DFT results

the reaction Si2Cl6* → SiCl2SiCl3* + Cl* on Si-terminated ZrSi2(021) (axes c < a < b)
functional: harmonic transition-state theory on optB88-vdW//rev-vdW-DF2
remark: the same calculation in rev-vdW-DF2 missed its lab check on barriers; an adsorbed state has a lower form, perhaps behind a barrier; DFT didn't follow the whole path
log10 k_fwd (s⁻¹) at 200 °C: 9.3
log10 k_fwd (s⁻¹) at 300 °C: 9.8
log10 k_fwd (s⁻¹) at 400 °C: 10.1

the reaction RhCl(PF3)2* → RhCl(PF3)* + PF3* on Rh(111) precovered with 7.6 CO per nm², 1.57 nm² cell
functional: harmonic transition-state theory on RPBE//rev-vdW-DF2
remark: the barrier may be too high, as the path starts above the reactants' lowest state; an earlier saddle may be higher; may be too fast, as any rise to the separated fragments isn't counted
log10 k_fwd (s⁻¹) at 200 °C: 4.6
log10 k_fwd (s⁻¹) at 300 °C: 6.0
log10 k_fwd (s⁻¹) at 400 °C: 6.9
log10 of the reactive sticking coefficient at 300 °C, neglecting site blocking by the layer: -14.1

the reaction Cu(CH3C(O)CHC(CH2)O)(P(CH3)3)* → Cu(P(CH3)3)* + CH3C(O)CHC(CH2)O* on Al/Cu-terminated θ-CuAl2(101)
functional: harmonic transition-state theory on rev-vdW-DF2
remark: this method missed its lab check on barriers; the saddle has no imaginary mode on a rigid slab; DFT didn't follow the whole path; an earlier saddle may be higher
log10 k_fwd (s⁻¹) at 200 °C: 8.6
log10 k_fwd (s⁻¹) at 300 °C: 9.5
log10 k_fwd (s⁻¹) at 400 °C: 10.0
log10 of the reverse reaction rate per site in s⁻¹ at unit coverages and 300 °C: 2.5

NH3* + Br* → NH2* + HBr* step on the (100) surface of HfN with mixed Hf/N termination
functional: harmonic transition-state theory on r2SCAN+rVV10//rev-vdW-DF2
remark: the same calculation in rev-vdW-DF2 missed its lab check on barriers; freeing the products takes more than this barrier; only an estimate, as no saddle converged; a reactant or product has no intact minimum
log10 of the forward reaction rate per site in s⁻¹ at unit coverages and 200 °C: -10.9
log10 of the forward reaction rate per site in s⁻¹ at unit coverages and 300 °C: -7.0
log10 of the forward reaction rate per site in s⁻¹ at unit coverages and 400 °C: -4.2

elementary step MoF5* → MoF4* + F* on CO-covered Mo(110) with 10.7 preadsorbed CO per nm², A = 1.12 nm²
functional: harmonic transition-state theory on RPBE//rev-vdW-DF2
remark: may be too fast, as any rise to the separated fragments isn't counted; the reactant is unbound in this method, so this means little
log10 k_fwd (s⁻¹) at 200 °C: 11.3
log10 k_fwd (s⁻¹) at 300 °C: 11.5
log10 k_fwd (s⁻¹) at 400 °C: 11.7

the reaction SiH2OCH(CH3)2* → SiHOCH(CH3)2* + H* on Si/Ti-terminated C54-TiSi2(131) (axes a < b < c)
functional: harmonic transition-state theory on optB88-vdW//rev-vdW-DF2
remark: the same calculation in rev-vdW-DF2 missed its lab check on barriers
log10 k_fwd (s⁻¹) at 200 °C: 6.3
log10 k_fwd (s⁻¹) at 300 °C: 7.6
log10 k_fwd (s⁻¹) at 400 °C: 8.5
log10 of the reverse reaction rate per site in s⁻¹ at unit coverages and 300 °C: 7.9

dissociation of CHCHCHC* into CCHCHC* and H* on Si-terminated hexagonal MoSi2(10-11)
functional: harmonic transition-state theory on RPBE//rev-vdW-DF2
remark: the surface itself rearranges; a much lower path may exist
log10 k_fwd (s⁻¹) at 200 °C: 2.7
log10 k_fwd (s⁻¹) at 300 °C: 4.6
log10 k_fwd (s⁻¹) at 400 °C: 6.0
log10 of the reverse reaction rate per site in s⁻¹ at unit coverages and 300 °C: 6.7

loss of one H atom from adsorbed CH3CHCH2 to the surface, forming CH3CCH2* and H*, on Al-terminated Ni2Al3(10-11)
functional: harmonic transition-state theory on RPBE//rev-vdW-DF2
log10 k_fwd (s⁻¹) at 200 °C: 0.7
log10 k_fwd (s⁻¹) at 300 °C: 2.9
log10 k_fwd (s⁻¹) at 400 °C: 4.5
log10 of the reverse reaction rate per site in s⁻¹ at unit coverages and 300 °C: 7.3
log10 of the probability of reaction per surface impingement from the gas at 300 °C: -6.6

transformation of C6H6* into CHCHCHCHCHCH* on platinum (111)
functional: harmonic transition-state theory on rev-vdW-DF2
remark: this method missed its lab check on barriers
log10 k_fwd (s⁻¹) at 200 °C: -6.1
log10 k_fwd (s⁻¹) at 300 °C: -2.6
log10 k_fwd (s⁻¹) at 400 °C: -0.2
common logarithm of the rate constant of the back reaction in s⁻¹ at 300 °C: 5.5
log10 of the probability of reaction per surface impingement from the gas at 300 °C: -2.8

the reaction Ir(CH2CHCHCH2)(Cp)* → Ir(CH2CHCCH2)(Cp)* + H* on Ir(211) precovered with 1.6 (Cp) per nm², 1.82 nm² cell
functional: harmonic transition-state theory on RPBE//rev-vdW-DF2
remark: may be too fast, as any rise to the separated fragments isn't counted
log10 k_fwd (s⁻¹) at 200 °C: 6.5
log10 k_fwd (s⁻¹) at 300 °C: 7.6
log10 k_fwd (s⁻¹) at 400 °C: 8.4
log10 of the reactive sticking coefficient at 300 °C, neglecting site blocking by the layer: 0.0

the reaction BH3* + F* → BH2* + HF* on Ru(0001) precovered with 11.8 F per nm², 1.02 nm² cell
functional: harmonic transition-state theory on RPBE//rev-vdW-DF2
remark: only an estimate, as no saddle converged
log10 of the forward reaction rate per site in s⁻¹ at unit coverages and 200 °C: -5.6
log10 of the forward reaction rate per site in s⁻¹ at unit coverages and 300 °C: -2.3
log10 of the forward reaction rate per site in s⁻¹ at unit coverages and 400 °C: 0.0

Si3H8* → SiH3SiHSiH3* + H* step on Ni/Si-terminated NiSi(111) carrying 0.6 preadsorbed 1,4-diisopropyl-1,4-diazabutadiene (iPr-dad) ligands per nm², 1.54 nm² cell, iPr-dad: 1,4-diisopropyl-1,4-diazabutadiene
functional: harmonic transition-state theory on optB88-vdW//rev-vdW-DF2
remark: the same calculation in rev-vdW-DF2 missed its lab check on clean surfaces' barriers; an adsorbed state may be short-lived; getting through the layer probably has a higher barrier; no saddle, as the path falls straight to the products
log10 k_fwd (s⁻¹) at 200 °C: 11.1
log10 k_fwd (s⁻¹) at 300 °C: 11.2
log10 k_fwd (s⁻¹) at 400 °C: 11.3

dissociation of adsorbed CH2C(CH)O into adsorbed CH2C(C)O and H on the Al/Ru-terminated RuAl(110) surface
functional: harmonic transition-state theory on r2SCAN+rVV10//rev-vdW-DF2
remark: the same calculation in rev-vdW-DF2 missed its lab check on barriers; the slab's lower magnetic state isn't used
log10 k_fwd (s⁻¹) at 200 °C: 6.2
log10 k_fwd (s⁻¹) at 300 °C: 7.5
log10 k_fwd (s⁻¹) at 400 °C: 8.3
log10 of the reverse reaction rate per site in s⁻¹ at unit coverages and 300 °C: 5.6

loss of a C atom from CH3C* to the Al-terminated NiAl(100) surface, leaving CH3* + C*
functional: harmonic transition-state theory on r2SCAN+rVV10//rev-vdW-DF2
remark: the same calculation in rev-vdW-DF2 missed its lab check on barriers
log10 k_fwd (s⁻¹) at 200 °C: -1.4
log10 k_fwd (s⁻¹) at 300 °C: 1.1
log10 k_fwd (s⁻¹) at 400 °C: 2.8
log10 of the reverse reaction rate per site in s⁻¹ at unit coverages and 300 °C: -6.6

the reaction SiH2Cl2* → SiHCl2* + H* on Ni-terminated δ-Ni2Si(100) (axes b < a < c) precovered with 22.9 Ni per nm², 1.05 nm² cell
functional: harmonic transition-state theory on rev-vdW-DF2
remark: this method missed its lab check on clean surfaces' barriers; an adsorbed state may be short-lived; it may split as it lands; the saddle is mainly another motion than the bond's breaking
log10 k_fwd (s⁻¹) at 200 °C: 12.2
log10 k_fwd (s⁻¹) at 300 °C: 12.2
log10 k_fwd (s⁻¹) at 400 °C: 12.2

elementary step Co(PF3)4* + * → Co(PF3)3* + PF3* on Co(0001)
functional: harmonic transition-state theory on RPBE//rev-vdW-DF2
log10 k_fwd (s⁻¹) at 200 °C: 5.1
log10 k_fwd (s⁻¹) at 300 °C: 6.5
log10 k_fwd (s⁻¹) at 400 °C: 7.5

elementary step CHCHCHCC* → CHCHCH* + C2* over Al/Cu-terminated η2-CuAl(001) with lattice axes ordered b < c < a
functional: harmonic transition-state theory on optB88-vdW//rev-vdW-DF2
remark: the same calculation in rev-vdW-DF2 missed its lab check on barriers; the surface itself rearranges
log10 k_fwd (s⁻¹) at 200 °C: 4.2
log10 k_fwd (s⁻¹) at 300 °C: 5.8
log10 k_fwd (s⁻¹) at 400 °C: 7.0
log10 of the reverse reaction rate per site in s⁻¹ at unit coverages and 300 °C: 7.3

the reaction CH3C(N)NCH2O* + O* → CH3C(N)NCHO* + OH* on Cu(111)
functional: harmonic transition-state theory on rev-vdW-DF2
remark: this method missed its lab check on barriers
log10 of the forward reaction rate per site in s⁻¹ at unit coverages and 200 °C: 5.2
log10 of the forward reaction rate per site in s⁻¹ at unit coverages and 300 °C: 6.5
log10 of the forward reaction rate per site in s⁻¹ at unit coverages and 400 °C: 7.5
log10 of the reverse reaction rate per site in s⁻¹ at unit coverages and 300 °C: -3.0

the reaction SiBr2I2* → SiBrI2* + Br* on Si-terminated Mo5Si3(110)
functional: harmonic transition-state theory on optB88-vdW//rev-vdW-DF2
remark: the same calculation in rev-vdW-DF2 missed its lab check on barriers; a much lower path may exist; DFT didn't follow the whole path
log10 k_fwd (s⁻¹) at 200 °C: -3.5
log10 k_fwd (s⁻¹) at 300 °C: -0.6
log10 k_fwd (s⁻¹) at 400 °C: 1.5
log10 of the reverse reaction rate per site in s⁻¹ at unit coverages and 300 °C: -4.4
log10 of the probability of reaction per surface impingement from the gas at 300 °C: 0.0

reaction RhCl(CO)* → RhCl* + CO* on Si-terminated MnP-type RhSi(011) (axes b < a < c) precovered with 3.8 Cl per nm², A = 1.58 nm²
functional: harmonic transition-state theory on rev-vdW-DF2
remark: this method missed its lab check on clean surfaces' barriers; the barrier may be too high, as the path starts above the reactants' lowest state; the saddle has no imaginary mode on a rigid slab
log10 k_fwd (s⁻¹) at 200 °C: 1.1
log10 k_fwd (s⁻¹) at 300 °C: 3.0
log10 k_fwd (s⁻¹) at 400 °C: 4.4
log10 of the reverse reaction rate per site in s⁻¹ at unit coverages and 300 °C: 5.7